Computed values

Q: What does PET-OMat-S+D3(BJ) (machine-learned potential) give for InGaN2 [P3m1] (+2.4% shear strain between [0001] and [1-100])?
A: The lowest ω_opt(Γ) (< 0 if imaginary) is 106.8 cm^-1.

Task: estimate the PET-MAD-S 1.6 (machine-learned potential) result for CsGeFI2 [Pm].
Answer: lowest ω_opt(Γ) (< 0 if imaginary) 15.85 cm^-1

Task: estimate the LDA result for 1T-TiSe2 [P-3m1].
Answer: lowest ω_opt(Γ) (< 0 if imaginary) 145.3 cm^-1

Task: estimate the PET-MAD-S 1.6 (machine-learned potential) result for MgCdHg2Te4 [Pmm2, No. 25].
Answer: lowest ω_opt(Γ) (< 0 if imaginary) 18.08 cm^-1

Q: What does PET-OMat-S (machine-learned potential) give for Sm2AuAgSb4 [P-4m2, No. 115] (remark: not the ground state)?
A: The lowest ω_opt(Γ) (< 0 if imaginary) is 41.84 cm^-1.

Task: estimate the PET-OMat-S (machine-learned potential) result for TiVGe4 [F222, No. 22].
Answer: lowest ω_opt(Γ) (< 0 if imaginary) 94.91 cm^-1

Task: estimate the MACE-MPA-0 (machine-learned potential) result for Ag2Cu3InSn2 [Pm, No. 6].
Answer: lowest ω_opt(Γ) (< 0 if imaginary) 34.81 cm^-1

Q: What does PET-OMAD-S (machine-learned potential) give for Y3Sc2InN6 [P3m1]?
A: The lowest ω_opt(Γ) (< 0 if imaginary) is 77.16 cm^-1.

Q: What does PET-OMat-S+D3(BJ) (machine-learned potential) give for AsGa3N4 [P3m1]?
A: The lowest ω_opt(Γ) (< 0 if imaginary) is 35.50 cm^-1.

Task: estimate the PBE result for InGaP2 [Pmn21] (-1.5% biaxial strain in the (001) plane).
Answer: lowest ω_opt(Γ) (< 0 if imaginary) 60.82 cm^-1

Task: estimate the PET-OMAD-S (machine-learned potential) result for Ag3Bi [Pm-3m].
Answer: lowest ω_opt(Γ) (< 0 if imaginary) 70.77 cm^-1

Q: What does PBEsol give for 2H-silicon carbide (-0.5% uniaxial strain along [0001])?
A: The lowest ω_opt(Γ) (< 0 if imaginary) is 253.1 cm^-1.